DFT results

Task: estimate the HSE06+D3 result for SiH3F2NOS (P-1) (at 0.5 GPa).
Answer: computed band gap 7.16 eV

Q: What does PBEsol+DMFT give for CuAl₂O₄ spinel?
A: The computed band gap is 4.51 eV.

Task: estimate the N12 result for CuHg₂InS₄ (Cm, no. 8) ((100) biaxial strain, ε_∥ = -3.6%, ε_⊥ = 0) (remark: doubtful: the gap is so narrow that the bands may be crossed or inverted).
Answer: computed band gap 0.07 eV

Q: What does DFT (PBEsol) give for RbGdSeS (P2/m)?
A: The computed band gap is 1.52 eV.

Task: estimate the rev-vdW-DF2 result for SO2 (Aea2) (at 2 GPa).
Answer: computed band gap 2.18 eV

Task: estimate the HSE06 hybrid DFT result for Ti₃Pt₄Bi₄ (I4̄2m, no. 121) ((100) biaxial strain, ε = -2%).
Answer: computed band gap 0.80 eV

Q: What does r2SCAN meta-GGA give for TiNi₂ (Immm, no. 71)?
A: The computed band gap is 0.00 eV.

Q: What does LAK give for Ti4Ru (I4/m)?
A: The computed band gap is 0.00 eV.